Calculated properties

compound, space group, method, result
tetragonal LaIrGe, No. 109, r2SCAN, √⟨u²⟩ per Cartesian component for La at 298 K 0.099 angstrom; √⟨u²⟩ per Cartesian component for Ir at 298 K 0.094 angstrom; √⟨u²⟩ per Cartesian component for Ge at 298 K 0.091 angstrom
tetragonal CaFeRhC2, No. 119, r2SCAN, magnon bandwidth 281 meV; highest magnon speed 99 km s⁻¹; lowest spin-wave speed c_min 34 km s⁻¹